{"formula": "Al3 Mn1 Ru2", "sg": "P4/mmm, tetragonal", "xc": "hybrid DFT (HSE06)", "net magnetic moment μ [μ_B/atom]": 0.7}
{"formula": "HfFe4Al8", "sg": "I4/mmm", "case": "at 5 GPa", "xc": "DFT-PBEsol", "net magnetic moment μ [μ_B/atom]": 0.3}
{"formula": "Cd1 Fe2 Ti1", "sg": "P4/mmm, tetragonal", "xc": "r2SCAN+SOC", "remark": "doubtful", "net magnetic moment μ [μ_B/atom]": 0.9}
{"formula": "O8 Ti3 V1", "sg": "Pm, monoclinic", "xc": "MS1", "net magnetic moment μ [μ_B/atom]": 0.1}
{"formula": "Fe2 La2 O3 S2", "sg": "I4/mmm, tetragonal", "case": "uniaxial [110] strain of +2.4%", "xc": "v2-sregTM", "net magnetic moment μ [μ_B/atom]": 0.9}
{"formula": "Ag3 Al3 Co2", "sg": "P4/mmm, tetragonal", "case": "at 10 gigapascals", "xc": "PBEsol+SOC", "net magnetic moment μ [μ_B/atom]": 0.1}
{"formula": "B4 Co1 Fe4 Mn3", "sg": "Amm2, orthorhombic", "xc": "DFT-PBEsol", "net magnetic moment μ [μ_B/atom]": 0.6}
{"formula": "C4 Mo1 Nb3 V2", "sg": "P3m1, trigonal", "xc": "DFT-PBEsol", "net magnetic moment μ [μ_B/atom]": 0.0}